[r²SCAN] BaLaNi2C4 (Amm2): calculated band gap = 0.00 eV
[PBEsol] Si: the Si(001) surface with 1 Si and 4 H added, structure 3cf9a2: energy from the start = -1.80 eV